First-principles data

| compound | space group | functional | r2SCAN gap without SOC [eV] |
|---|---|---|---|
| Rb3K2ReO6 | C2/m | DFT-r2SCAN | 2.77 |
| C4H11BBrF4N | P21/m | DFT-r2SCAN | 5.62 |
| Ag5GeO4 | P2_1/c | DFT-r2SCAN | 0.97 |
| RaGa2Sb2O7 | R32 | DFT-r2SCAN | 3.72 |